Crystal	Space group	Theory	Average volume per atom [A^3/atom]
CaAs9	R-3m	r2SCAN	21.1